First-principles data

| formula | space group | method | calculated E_gap [eV] |
|---|---|---|---|
| Ca2IP | R-3m | HSE | 2.41 |